Computed values

* Ir<sub>2</sub>PtNiSi<sub>4</sub> (Pm): GGA-PBEsol electronic DOS in a window of about ±0.4 eV centered on the Fermi energy 0.249 states/eV per atom
* 4H-Ag (P63/mmc), Pt substituting for Ag (site 2 of 2), 25% Pt: revPBE electronic DOS in a window of about ±0.4 eV centered on the Fermi energy 0.361 states/eV per atom
* GeSiC (P3m1), neutral point defect V<sub>Si</sub> (3-fold site), cell size N<sub>atoms</sub> = 24: r²SCAN electronic DOS in a window of about ±0.4 eV centered on the Fermi energy 0.133 states/eV per atom
* PtCuAl<sub>4</sub> (R-3m), neutral point defect C<sub>i</sub>, cell size N<sub>atoms</sub> = 24: optB86b-vdW electronic DOS in a window of about ±0.4 eV centered on the Fermi energy 0.312 states/eV per atom
* hexagonal cupric sulfide, neutral point defect V<sub>S</sub> (5-fold site), cell size N<sub>atoms</sub> = 36: GGA-PBEsol electronic DOS in a window of about ±0.4 eV centered on the Fermi energy 0.353 states/eV per atom
* TiWTaC<sub>3</sub> (Imm2), neutral point defect V<sub>W</sub>, cell size N<sub>atoms</sub> = 30: GGA-PBEsol electronic DOS in a window of about ±0.4 eV centered on the Fermi energy 0.284 states/eV per atom
* GeSi<sub>5</sub>C<sub>5</sub>Sn (P3m1), point defect Bi<sub>Si</sub> (site 1 of 5), substitution level 1/20: GGA-PBE electronic DOS in a window of about ±0.4 eV centered on the Fermi energy 0.148 states/eV per atom
* CuBiOTe (P4/nmm), point defect Pb<sub>Cu</sub>, substitution level 1/8: GGA-PBE electronic DOS in a window of about ±0.4 eV centered on the Fermi energy 0.175 states/eV per atom
* α-SnO (P4/nmm), Sb substituting for Sn, 25% Sb: r²SCAN+D3(BJ) electronic DOS in a window of about ±0.4 eV centered on the Fermi energy 0.187 states/eV per atom
* TaSiC<sub>2</sub> (P6<sub>3</sub>mc), point defect N<sub>C</sub> (next to 3 Si and 1 Ta), substitution level 1/16: RPBE electronic DOS in a window of about ±0.4 eV centered on the Fermi energy 0.391 states/eV per atom
* GeSi<sub>3</sub>C<sub>3</sub>Sn (P3m1): GGA-PBEsol electronic DOS in a window of about ±0.4 eV centered on the Fermi energy 0.148 states/eV per atom
* TaNbAl<sub>6</sub> (C2/m), neutral point defect V<sub>Al</sub> (next to 8 Al, 1 Nb and 3 Ta), cell size N<sub>atoms</sub> = 24: GGA-PBEsol electronic DOS in a window of about ±0.4 eV centered on the Fermi energy 0.381 states/eV per atom